First-principles data

[r2SCAN+rVV10] Ag8Cd4Si4Te7Se8S (P1): ρ_calc = 5.66 g/cm³, decomposition energy ΔE_d (compound minus competing phases) = 69 meV atom⁻¹, cohesive energy of the solid = 3.19 eV per atom
[r2SCAN+rVV10] W₂N (ditungsten nitride) (P6₃/mmc, No. 194): atomic volume = 12.0 Å^3/atom